crystal & symmetry & system & method & remark & result \\
\hline
BaPtSi & P213 & - & DFT (r2SCAN) & - & mean atomic volume 25 Å3/atom \\
Zr3Sn7O20 & Cmmm & - & DFT (r2SCAN) & without LO-TO splitting & highest optical phonon frequency at Γ 764 cm⁻¹ \\
AlGe & P21/c & - & DFT (r2SCAN) & - & calculated smallest direct gap 0.82 eV \\
Bi$_3$LaTe$_6$ & P2$_1$/m & - & r2SCAN+rVV10 & - & ε$_s$ 36 \\
TmMg3Au2 & P21/c & no spin & DFT (r2SCAN) & - & density ρ 8.47 g/cm^3; electronic density of states at the Fermi level N(E$_F$) 0.425 per eV per atom \\
AlCo$_6$Mn$_5$(1 3 0) & Cmmm & - & DFT (r2SCAN) & - & surface energy 2.2 J/m² \\
Ba$_3$O$_7$Zr$_2$ & I4/mmm & - & r2SCANh, of the electrons alone, at long wavelengths & - & birefringence magnitude 0.016; refraction index 2.016 \\
O$_{12}$P$_2$SeZr$_2$ & Pc & - & r2SCAN+rVV10 & - & shear modulus 34 GPa; elastic modulus 81 GPa \\
BaCoN$_2$Sr(2 0 $\bar{1}$) & C2/m & - & DFT (r2SCAN) & - & E$_{vac}$ − E$_F$ 1.9 eV \\
Sc2InSn3 & I41/amd & - & the bands' velocities (r2SCAN, with PBEsol's spin-orbit correction) & - & ħω_p (r2SCAN, incl. any SOC correction) 4.28 eV \\
AlO$_3$Sc perovskite & - & - & DFT (r2SCAN) & - & ε$_s$ 18 \\
Te-I & - & - & r2SCAN+rVV10 & - & magnetic moment per atom 0.0 μ_B/atom \\
Ti2IrGa3 & P63/mmc & - & DFT (r2SCAN) & - & heat of formation -0.6 eV per atom \\
Bi$_2$Sc$_5$Si$_2$ & Cmce & - & DFT (r2SCAN) & - & mean atomic volume 22 Å3/atom \\
B$_6$CdO$_{18}$Sr$_6$Zr(3$\bar{2}$$\bar{1}$2) & R$\bar{3}$ & - & DFT (r2SCAN) & may be polar & surface energy 1.1 J/m² \\
Sc4TeS2 & Cmcm & (131) surface & r2SCAN+rVV10 & - & surface energy 1.0 J/m² \\